DFT results

With B3LYP-D4/C-PCM with 12 explicit outer waters, we obtain for C<sub>2</sub>H<sub>6</sub>NO⁻(aq) (singlet; ligand, in any protonation state: ethanolamine) a mean number of hydrogen bonds donated to the outer waters of 0.0 and a mean number of hydrogen bonds accepted from the outer waters of 4.3.
Calculations on aqueous SO4²⁻ (singlet; ligand, in any protonation state: sulfate) with B3LYP-D4/C-PCM with 12 explicit outer waters yield a mean number of hydrogen bonds donated to the outer waters of 0.0 and a mean number of hydrogen bonds accepted from the outer waters of 9.7.
With B3LYP-D4/C-PCM with 12 explicit outer waters, we obtain for C<sub>5</sub>H<sub>8</sub>NO<sub>4</sub>⁻(aq) (singlet, protonated at amine N; ligand, in any protonation state: L-glutamate) a mean number of hydrogen bonds donated to the outer waters of 2 and a mean number of hydrogen bonds accepted from the outer waters of 7.7.
With B3LYP-D4/C-PCM with 12 explicit outer waters, we obtain for aqueous C3H7NO3 (singlet, protonated at alcohol O and amine N; ligand, in any protonation state: L-serinate) a mean number of hydrogen bonds donated to the outer waters of 3.3 and a mean number of hydrogen bonds accepted from the outer waters of 4.7.